reaction in which aqueous acid, as H<sub>3</sub>O⁺, hydrolyzes the Hf–N bond of a Hf(OH)<sub>3</sub>-NH<sub>2</sub> cluster mimicking an oxidized hafnium nitride surface, 3 additional explicit water molecules, 1 M etchant, hydrolysis
functional: ωB97M-V/SMD//B3LYP-D4
remark: this method missed its lab check; the metal has fewer neighbors than in many solids, so may react far more easily than its film; the metal may hold too few waters; ωB97M-V's barriers on metals are below measured ones
contribution of the gas-phase electronic energy to Δ‡G at T = 25 °C: 95.5 kJ/mol
contribution of implicit solvation to the free energy of activation at 25 °C: -35.9 kJ/mol
ZPE contribution to ΔG‡ at 25 °C: -6.0 kJ/mol
thermal enthalpy correction to ΔG‡ (excluding ZPE) at 25 °C: 0.5 kJ/mol
entropic component of the activation free energy (−TΔS, 25 °C): -1.7 kJ/mol

aqueous-phase oxidation of Ge(SiH<sub>3</sub>)(OH)<sub>2</sub>-SiH<sub>3</sub> (a cluster representing SiGe) at the Ge-Si bond by the HO<sub>2</sub>⁻ ion, explicit solvation by 6 extra waters, 1 molar etchant, oxidation in more than one elementary step
functional: ωB97M-V/SMD//B3LYP-D4
remark: this method missed its lab check; ωB97M-V's barriers for Ge and SiGe are far above those from measured etch rates
contribution of the gas-phase electronic energy to Δ‡G at T = 25 °C: -147.8 kJ/mol
contribution of implicit solvation to the free energy of activation at 25 °C: 98.2 kJ/mol
ZPE contribution to ΔG‡ at 25 °C: 12.7 kJ/mol
thermal enthalpy correction to ΔG‡ (excluding ZPE) at 25 °C: -2.4 kJ/mol
entropic component of the activation free energy (−TΔS, 25 °C): 59.4 kJ/mol

the aqueous oxidation of the Si-H bond of Si(SiH3)2(OH)-H (a cluster model of silicon) by H2O2, 3 further explicit waters, etchant at 1 mol/L, multistep oxidation
functional: ωB97M-V/SMD//B3LYP-D4
remark: this method missed its lab check; probably too high, as this functional overestimates saddles with a long O-O bond
contribution of the gas-phase electronic energy to Δ‡G at T = 25 °C: 10.9 kJ/mol
contribution of implicit solvation to the free energy of activation at 25 °C: 64.8 kJ/mol
ZPE contribution to ΔG‡ at 25 °C: 0.4 kJ/mol
thermal enthalpy correction to ΔG‡ (excluding ZPE) at 25 °C: -3.2 kJ/mol
entropic component of the activation free energy (−TΔS, 25 °C): 59.4 kJ/mol

wet-etch step in which aqueous HF<sub>2</sub>⁻ breaks the Al-O bond of the Al<sub>2</sub>O<sub>3</sub> cluster model AlF<sub>2</sub>(H<sub>2</sub>O)-OAl(OH)<sub>2</sub>(H<sub>2</sub>O), 3 additional explicit waters, etchant concentration 1 mol/L, via initial coordination of the entering group to the metal
functional: ωB97M-V/SMD//B3LYP-D4
remark: this method missed its lab check; the metal has fewer neighbors than in many solids, so may react far more easily than its film; the metal may hold too few waters; ωB97M-V's barriers on metals are below measured ones; forms with a further bridge, which can be much lower, were left out
contribution of the gas-phase electronic energy to Δ‡G at T = 25 °C: -15.1 kJ/mol
contribution of implicit solvation to the free energy of activation at 25 °C: 39.2 kJ/mol
ZPE contribution to ΔG‡ at 25 °C: 2.0 kJ/mol
thermal enthalpy correction to ΔG‡ (excluding ZPE) at 25 °C: -3.3 kJ/mol
entropic component of the activation free energy (−TΔS, 25 °C): 6.0 kJ/mol

HF-induced Si–O bond rupture in the HSQ model compound SiH<sub>2</sub>(OH)–OSiH<sub>3</sub> in aqueous media, explicit solvation by 3 further H2O, 1 mol dm⁻³ etchant, by an associative mechanism
functional: ωB97M-V/SMD//B3LYP-D4
remark: this method missed its lab check
contribution of the gas-phase electronic energy to Δ‡G at T = 25 °C: 27.5 kJ/mol
contribution of implicit solvation to the free energy of activation at 25 °C: -37.2 kJ/mol
ZPE contribution to ΔG‡ at 25 °C: 4.7 kJ/mol
thermal enthalpy correction to ΔG‡ (excluding ZPE) at 25 °C: -2.7 kJ/mol
entropic component of the activation free energy (−TΔS, 25 °C): 54.9 kJ/mol

the aqueous oxidation of the Si-Si bond of Si(SiH3)F2-SiH3 (a cluster model of silicon) by H2SO5, 3 further explicit waters, etchant at 1 mol/L, its parts already together, multistep oxidation
functional: ωB97M-V/SMD//B3LYP-D4
remark: this method missed its lab check
contribution of the gas-phase electronic energy to Δ‡G at T = 25 °C: 78.3 kJ/mol
contribution of implicit solvation to the free energy of activation at 25 °C: -63.4 kJ/mol
ZPE contribution to ΔG‡ at 25 °C: 4.4 kJ/mol
thermal enthalpy correction to ΔG‡ (excluding ZPE) at 25 °C: -1.7 kJ/mol
entropic component of the activation free energy (−TΔS, 25 °C): 58.7 kJ/mol

aqueous cleavage of the Ge-O bond of Ge(GeH3)3-OH (a cluster model of germanium) by HF with H3O⁺, 3 additional explicit water molecules, 1 M preassociated etchant, associative pathway
functional: ωB97M-V/SMD//B3LYP-D4
remark: this method missed its lab check
contribution of the gas-phase electronic energy to Δ‡G at T = 25 °C: -110.5 kJ/mol
contribution of implicit solvation to the free energy of activation at 25 °C: 57.1 kJ/mol
ZPE contribution to ΔG‡ at 25 °C: 8.1 kJ/mol
thermal enthalpy correction to ΔG‡ (excluding ZPE) at 25 °C: 2.2 kJ/mol
entropic component of the activation free energy (−TΔS, 25 °C): 53.1 kJ/mol

acidic hydrolysis of SiH(SiH<sub>3</sub>)<sub>2</sub>–F (a cluster model for Si after halogen-based etching) at its Si–F bond by H<sub>3</sub>O⁺ in water, explicit solvation by 3 further H2O, 1 mol dm⁻³ etchant, by an associative mechanism
functional: ωB97M-V/SMD//B3LYP-D4
remark: this method missed its lab check; probably too high, as the hydronium must stay beside the bond
contribution of the gas-phase electronic energy to Δ‡G at T = 25 °C: 26.1 kJ/mol
contribution of implicit solvation to the free energy of activation at 25 °C: -1.7 kJ/mol
ZPE contribution to ΔG‡ at 25 °C: 5.0 kJ/mol
thermal enthalpy correction to ΔG‡ (excluding ZPE) at 25 °C: -4.7 kJ/mol
entropic component of the activation free energy (−TΔS, 25 °C): 62.4 kJ/mol

aqueous oxidation of the Si-H bond of SiH(SiH3)2-H (a cluster model of silicon) by H2O2 with H3O⁺, 3 additional explicit water molecules, 1 M preassociated etchant, single-step oxidation
functional: ωB97M-V/SMD//B3LYP-D4
remark: this method missed its lab check; probably too high, as this functional overestimates saddles with a long O-O bond
contribution of the gas-phase electronic energy to Δ‡G at T = 25 °C: 43.1 kJ/mol
contribution of implicit solvation to the free energy of activation at 25 °C: 60.0 kJ/mol
ZPE contribution to ΔG‡ at 25 °C: -5.9 kJ/mol
thermal enthalpy correction to ΔG‡ (excluding ZPE) at 25 °C: 2.2 kJ/mol
entropic component of the activation free energy (−TΔS, 25 °C): 45.1 kJ/mol

aqueous-phase oxidation of GeH(SiH<sub>3</sub>)(OH)-SiH<sub>3</sub> (a cluster representing SiGe) at the Ge-Si bond by the HO<sub>2</sub>⁻ ion, explicit solvation by 3 extra waters, 1 molar etchant, oxidation in more than one elementary step
functional: ωB97M-V/SMD//B3LYP-D4
remark: this method missed its lab check; ωB97M-V's barriers for Ge and SiGe are far above those from measured etch rates
contribution of the gas-phase electronic energy to Δ‡G at T = 25 °C: -128.3 kJ/mol
contribution of implicit solvation to the free energy of activation at 25 °C: 101.3 kJ/mol
ZPE contribution to ΔG‡ at 25 °C: 7.1 kJ/mol
thermal enthalpy correction to ΔG‡ (excluding ZPE) at 25 °C: -0.7 kJ/mol
entropic component of the activation free energy (−TΔS, 25 °C): 54.6 kJ/mol

oxidation of Si(GeH<sub>3</sub>)<sub>2</sub>(OH)-SiH<sub>3</sub> (a cluster analogue of SiGe) at its Si-Si linkage by H<sub>2</sub>O<sub>2</sub> in aqueous media, explicit solvation by 3 extra waters, 1 molar etchant, oxidation in more than one elementary step
functional: ωB97M-V/SMD//B3LYP-D4
remark: this method missed its lab check
contribution of the gas-phase electronic energy to Δ‡G at T = 25 °C: -0.9 kJ/mol
contribution of implicit solvation to the free energy of activation at 25 °C: 54.5 kJ/mol
ZPE contribution to ΔG‡ at 25 °C: 1.4 kJ/mol
thermal enthalpy correction to ΔG‡ (excluding ZPE) at 25 °C: -3.7 kJ/mol
entropic component of the activation free energy (−TΔS, 25 °C): 62.1 kJ/mol

the aqueous cleavage of the Si-C bond of Si(OH)3-CH(SiH3)2 (a cluster model of SiC or SiCO) by HF2⁻, 3 further explicit waters, etchant at 1 mol/L, associative path
functional: ωB97M-V/SMD//B3LYP-D4
remark: this method missed its lab check
contribution of the gas-phase electronic energy to Δ‡G at T = 25 °C: -57.7 kJ/mol
contribution of implicit solvation to the free energy of activation at 25 °C: 108.9 kJ/mol
ZPE contribution to ΔG‡ at 25 °C: 10.5 kJ/mol
thermal enthalpy correction to ΔG‡ (excluding ZPE) at 25 °C: -2.2 kJ/mol
entropic component of the activation free energy (−TΔS, 25 °C): 58.5 kJ/mol

wet-etch step in which aqueous H<sub>2</sub>O<sub>2</sub> breaks the In-O bond of the In<sub>2</sub>O<sub>3</sub> cluster model In(OH)<sub>2</sub>(H<sub>2</sub>O)-OIn(OH)<sub>2</sub>(H<sub>2</sub>O) while keeping its own O-O bond, 3 additional explicit waters, etchant concentration 1 mol/L, via initial coordination of the entering group to the metal
functional: ωB97M-V/SMD//B3LYP-D4
remark: this method missed its lab check; the metal has fewer neighbors than in many solids, so may react far more easily than its film; the metal may hold too few waters; ωB97M-V's barriers on metals are below measured ones; forms with a further bridge, which can be much lower, were left out
contribution of the gas-phase electronic energy to Δ‡G at T = 25 °C: 55.9 kJ/mol
contribution of implicit solvation to the free energy of activation at 25 °C: -8.2 kJ/mol
ZPE contribution to ΔG‡ at 25 °C: -5.1 kJ/mol
thermal enthalpy correction to ΔG‡ (excluding ZPE) at 25 °C: -1.8 kJ/mol
entropic component of the activation free energy (−TΔS, 25 °C): 2.7 kJ/mol

reaction in water of the HF<sub>2</sub>⁻ anion with the silicon nitride model compound Si(OH)F<sub>2</sub>-NHSiH<sub>3</sub> to break the Si–N bond, explicit solvation by 3 further H2O, 1 mol dm⁻³ etchant, by an associative mechanism
functional: ωB97M-V/SMD//B3LYP-D4
remark: this method missed its lab check; ωB97M-V's Si-N barriers are far below those from measured etch rates
contribution of the gas-phase electronic energy to Δ‡G at T = 25 °C: -106.9 kJ/mol
contribution of implicit solvation to the free energy of activation at 25 °C: 63.9 kJ/mol
ZPE contribution to ΔG‡ at 25 °C: 9.6 kJ/mol
thermal enthalpy correction to ΔG‡ (excluding ZPE) at 25 °C: -0.4 kJ/mol
entropic component of the activation free energy (−TΔS, 25 °C): 54.1 kJ/mol

Si-C bond breaking by OH⁻ in the water-solvated Si(OSiH<sub>3</sub>)<sub>3</sub>-CH<sub>3</sub> cluster model of a low-permittivity organosilicate, explicit solvation by 3 further H2O, 1 mol dm⁻³ etchant, by an associative mechanism
functional: ωB97M-V/SMD//B3LYP-D4
remark: this method missed its lab check; B3LYP-D4 and ωB97M-V disagree, so the saddle may be misplaced
contribution of the gas-phase electronic energy to Δ‡G at T = 25 °C: -21.2 kJ/mol
contribution of implicit solvation to the free energy of activation at 25 °C: 83.0 kJ/mol
ZPE contribution to ΔG‡ at 25 °C: 9.6 kJ/mol
thermal enthalpy correction to ΔG‡ (excluding ZPE) at 25 °C: -4.0 kJ/mol
entropic component of the activation free energy (−TΔS, 25 °C): 66.4 kJ/mol

wet-etch step in which aqueous OH⁻ breaks the Ge-O bond of the GeO<sub>2</sub> cluster model Ge(OH)<sub>3</sub>-OGe(OH)<sub>3</sub>, explicit solvation by 3 further H2O, 1 mol dm⁻³ etchant, by an associative mechanism
functional: ωB97M-V/SMD//B3LYP-D4
remark: this method missed its lab check
contribution of the gas-phase electronic energy to Δ‡G at T = 25 °C: 25.7 kJ/mol
contribution of implicit solvation to the free energy of activation at 25 °C: 2.8 kJ/mol
ZPE contribution to ΔG‡ at 25 °C: 3.5 kJ/mol
thermal enthalpy correction to ΔG‡ (excluding ZPE) at 25 °C: -4.7 kJ/mol
entropic component of the activation free energy (−TΔS, 25 °C): 12.0 kJ/mol

Ge–H bond-breaking reaction between the HF<sub>2</sub>⁻ anion and the Ge model cluster GeH(GeH<sub>3</sub>)<sub>2</sub>-H with water as solvent, 2 extra explicit H2O, [etchant] = 1 M, direct route, no adduct
functional: ωB97M-V/SMD//B3LYP-D4
remark: this method missed its lab check; ωB97M-V's barriers for Ge and SiGe are far above those from measured etch rates
contribution of the gas-phase electronic energy to Δ‡G at T = 25 °C: 55.0 kJ/mol
contribution of implicit solvation to the free energy of activation at 25 °C: 36.4 kJ/mol
ZPE contribution to ΔG‡ at 25 °C: -3.4 kJ/mol
thermal enthalpy correction to ΔG‡ (excluding ZPE) at 25 °C: 5.4 kJ/mol
entropic component of the activation free energy (−TΔS, 25 °C): 39.6 kJ/mol

HF-promoted aqueous hydrolysis of the Si-Si bond of SiH(SiH<sub>3</sub>)<sub>2</sub>-SiH<sub>3</sub> (Si cluster model), 3 extra explicit H2O, [etchant] = 1 M, direct route, no adduct
functional: ωB97M-V/SMD//B3LYP-D4
remark: this method missed its lab check
contribution of the gas-phase electronic energy to Δ‡G at T = 25 °C: 165.3 kJ/mol
contribution of implicit solvation to the free energy of activation at 25 °C: -56.2 kJ/mol
ZPE contribution to ΔG‡ at 25 °C: -8.6 kJ/mol
thermal enthalpy correction to ΔG‡ (excluding ZPE) at 25 °C: -1.0 kJ/mol
entropic component of the activation free energy (−TΔS, 25 °C): 54.1 kJ/mol

the aqueous cleavage of the In-O bond of In(OH)2(H2O)-OSi(OH)3 (a cluster model of a silicate of In) by F⁻, 3 further explicit waters, etchant at 1 mol/L, a path on which the metal first binds the new group
functional: ωB97M-V/SMD//B3LYP-D4
remark: this method missed its lab check; the metal has fewer neighbors than in many solids, so may react far more easily than its film; the metal may hold too few waters; ωB97M-V's barriers on metals are below measured ones; forms with a further bridge, which can be much lower, were left out
contribution of the gas-phase electronic energy to Δ‡G at T = 25 °C: 48.8 kJ/mol
contribution of implicit solvation to the free energy of activation at 25 °C: 1.7 kJ/mol
ZPE contribution to ΔG‡ at 25 °C: -13.5 kJ/mol
thermal enthalpy correction to ΔG‡ (excluding ZPE) at 25 °C: -2.5 kJ/mol
entropic component of the activation free energy (−TΔS, 25 °C): 4.2 kJ/mol

Si–N scission by OH⁻(aq) at Si(OH)<sub>2</sub>-NH in cyclo-Si(OH)<sub>2</sub>NH(SiH<sub>2</sub>NH)<sub>2</sub> (Si3N4 cluster model), explicit solvation by 3 further H2O, 1 mol dm⁻³ etchant, by an associative mechanism
functional: ωB97M-V/SMD//B3LYP-D4
remark: this method missed its lab check; ωB97M-V's Si-N barriers are far below those from measured etch rates
contribution of the gas-phase electronic energy to Δ‡G at T = 25 °C: 36.5 kJ/mol
contribution of implicit solvation to the free energy of activation at 25 °C: 21.2 kJ/mol
ZPE contribution to ΔG‡ at 25 °C: -6.7 kJ/mol
thermal enthalpy correction to ΔG‡ (excluding ZPE) at 25 °C: -3.4 kJ/mol
entropic component of the activation free energy (−TΔS, 25 °C): 6.1 kJ/mol

H<sub>3</sub>O⁺-assisted cleavage of the Ge–N bond in Ge(OH)<sub>3</sub>-NH<sub>2</sub> (a model cluster for the oxidized germanium nitride surface) by HF in water, 3 additional explicit water molecules, 1 M preassociated etchant, associative pathway
functional: ωB97M-V/SMD//B3LYP-D4
remark: this method missed its lab check
contribution of the gas-phase electronic energy to Δ‡G at T = 25 °C: 72.3 kJ/mol
contribution of implicit solvation to the free energy of activation at 25 °C: -9.3 kJ/mol
ZPE contribution to ΔG‡ at 25 °C: -7.8 kJ/mol
thermal enthalpy correction to ΔG‡ (excluding ZPE) at 25 °C: 1.5 kJ/mol
entropic component of the activation free energy (−TΔS, 25 °C): -3.1 kJ/mol

aqueous cleavage of the Si-O bond of Si(OCH3)2(CH=CH2)-OCH3 by OH⁻, explicit solvation by 3 further H2O, 1 mol dm⁻³ etchant, by an associative mechanism
functional: ωB97M-V/SMD//B3LYP-D4
remark: this method missed its lab check
contribution of the gas-phase electronic energy to Δ‡G at T = 25 °C: -30.5 kJ/mol
contribution of implicit solvation to the free energy of activation at 25 °C: 30.5 kJ/mol
ZPE contribution to ΔG‡ at 25 °C: 10.5 kJ/mol
thermal enthalpy correction to ΔG‡ (excluding ZPE) at 25 °C: -3.2 kJ/mol
entropic component of the activation free energy (−TΔS, 25 °C): 61.9 kJ/mol

Si-C bond breaking by HF<sub>2</sub>⁻ in the water-solvated Si(OSiH<sub>3</sub>)(OH)<sub>2</sub>-CH<sub>3</sub> cluster model of a low-permittivity organosilicate, explicit solvation by 3 further H2O, 1 mol dm⁻³ etchant, by an associative mechanism
functional: ωB97M-V/SMD//B3LYP-D4
remark: this method missed its lab check
contribution of the gas-phase electronic energy to Δ‡G at T = 25 °C: 50.3 kJ/mol
contribution of implicit solvation to the free energy of activation at 25 °C: 48.8 kJ/mol
ZPE contribution to ΔG‡ at 25 °C: 3.3 kJ/mol
thermal enthalpy correction to ΔG‡ (excluding ZPE) at 25 °C: 1.2 kJ/mol
entropic component of the activation free energy (−TΔS, 25 °C): 50.1 kJ/mol

P–O scission by H<sub>3</sub>PO<sub>4</sub>(aq) in PO(OH)<sub>2</sub>-OSi(OH)<sub>3</sub> (PSG cluster model), 3 extra explicit H2O, [etchant] = 1 M, direct route, no adduct
functional: ωB97M-V/SMD//B3LYP-D4
remark: this method missed its lab check
contribution of the gas-phase electronic energy to Δ‡G at T = 25 °C: 263.8 kJ/mol
contribution of implicit solvation to the free energy of activation at 25 °C: -88.6 kJ/mol
ZPE contribution to ΔG‡ at 25 °C: -14.6 kJ/mol
thermal enthalpy correction to ΔG‡ (excluding ZPE) at 25 °C: 3.9 kJ/mol
entropic component of the activation free energy (−TΔS, 25 °C): -11.5 kJ/mol